Simulation summary

the dissociative (e,2e) reaction of gas-phase WH2Cl2 leading to neutral WHCl2 and the H⁺ ion was studied in r²SCAN-D4//ωB97X-D3(BJ) (remark: not checked against measurements), where its reaction threshold energy from thermochemistry at 0 K equals 16.57 eV.

Within RPBE//rev-vdW-DF2, the reaction Ti(CH3NCH2)(N(CH3)2)* → Ti(N(CH3)2)* + CH3NCH2* on Al-terminated Al3Ti(110) (remark: this method puts whole depositions too far uphill; the program warned about an electronic state) is found to have a surface reaction energy ΔE, each adsorbate in its own cell of 1.38 eV.

an O vacancy in amorphous InGaZnO4 of low density (4.75 g/cm³) (Fermi level at the conduction band minimum, against ½O2) was studied in HISS (remark: a learned potential made the glass; not checked against measurements), where its standard deviation among samples of the sum E_f(most stable site) + long-range Em, charge +2 equals 0.19 eV.

Within HSE06-D3(BJ)//r²SCAN+rVV10, the reaction PH3(g) + Cl* → PH2* + HCl(g) (exchange with a surface group; the two bonds swap partners) at a surface Ge atom next to Si on Cl-covered Si(001)-2×1 (2.36 nm² cell) (remark: not checked against measurements; includes a rearrangement after desorption) is found to have a ΔE_des of the gaseous product of -0.25 eV.

An O atom (bonded to 1 In, 1 Ga and 2 Zn; 3.48 Å from the defect) at interstitial H (charge -1; as a hydroxyl; nearest metals Zn at 2.5 Å, Zn at 2.5 Å, Zn at 2.5 Å, Zn at 2.6 Å and Zn at 3.1 Å) in a-In–Ga–Zn–O with cation ratio In:Ga:Zn = 1:1:4 was studied in r²SCAN (remark: not checked against measurements; a learned potential made the glass; metals trap two of the electrons, and in HSE06 such forms are almost never as stable as charge +1; without the cell's charged background, about 0.2 eV higher per unit of positive charge; with the core hole its sign may differ), where its initial-state O 1s core-level binding energy shift relative to the O average in the defect-free film equals 0.21 eV and its O 1s BE shift (initial state only, same atom, defective minus pristine) equals -0.53 eV.

the gas-phase dissociative ionization e⁻ + GeMe(OMe) → Ge(OMe)⁺ + CH3 + 2 e⁻ was studied in r²SCAN-D4//ωB97X-D3(BJ) (remark: not checked against measurements), where its reaction threshold energy from thermochemistry at 0 K equals 9.16 eV.

Within LDA on r²SCAN+rVV10 geometries, a ferroelectric Pca2_1 Hf0.5Zr0.5O2(001) film sandwiched between Ta-terminated TaN(111) electrodes under short-circuit conditions (8 cation planes thick, ordered alloy, rock-salt TaN strained to fit the film, abrupt single-domain model, polarization counted from cubic fluorite) (remark: the same calculation in HSE06 missed its lab check; an electrode reconstructed) is found to have an electron SBH at the interface on the tail side of the polarization vector of 0.86 eV, a Φn (P pointing toward the interface) of 1.43 eV, a p-type SBH (polarization away from the interface) of 3.15 eV and a Schottky barrier for holes ΦBp (P toward the contact) of 2.58 eV.

the reaction Al(N(CH3)2)2(Me-amd)* → Al(N(CH3)2)(Me-amd)* + N(CH3)2* on Al-terminated θ-CuAl2(001) (Me-amd: N,N'-dimethylacetamidinate) was studied in rev-vdW-DF2 (remark: this method puts whole depositions too far uphill), where its surface reaction energy ΔE, each adsorbate in its own cell equals 0.16 eV.

Within ωB97M-V without VV10//ωB97X-D3(BJ), gaseous GeCl3(O2CH) (name: trichloro(formato)germane) (remark: not checked against measurements) is found to have a static isotropic electronic polarizability α_iso of 12.9 Å^3.

Within scalar-relativistic r²SCAN, a neutral Ni atom interacting with a neutral Hg atom in vacuum (lowest electronic state found, spin-unrestricted) is found to have an excess of α over β electrons at an interatomic distance of 1.4 Å of 0.00, an excess of α over β electrons at an interatomic distance of 1.5 Å of 0.00, an excess of α over β electrons at an interatomic distance of 1.6 Å of 0.00, an excess of α over β electrons at an interatomic distance of 2 Å of 2, an excess of α over β electrons at an interatomic distance of 2.2 Å of 2 and an excess of α over β electrons at an interatomic distance of 2.4 Å of 2.

The reaction Si-O + HF → Si-F + H-O of one molecule with one Si-O bond in BPSG (Si28B6P4O75 model, Si:B:P = 14:3:2) (at one 1.61 Å bond picked as typical, with the attacked Si bonded to 4 O, and the leaving O to 2 Si at an angle of 150° to the bond) was studied in rev-vdW-DF2 on r²SCAN+rVV10 geometries (remark: barely checked against measurements; the glass is a bond-switching model; probably about 0.2 eV too low, to judge by coupled cluster on molecules), where its ETS (vs. free gas + empty glass) equals 1.04 eV and its activation energy Ea from the lowest-energy pre-reaction state at the bond equals 1.42 eV.

B in place of one Ni atom 5.2 Å below the ferromagnetic Ni(100) surface was studied in RPBE on rescaled rev-vdW-DF2 geometries (remark: the same calculation in rev-vdW-DF2 missed its lab check on pure metals), where its substitution energy ΔE_sub (B source: BH3 gas minus 3/2 H2, Ni sink: bulk ferromagnetic Ni) equals -0.06 eV.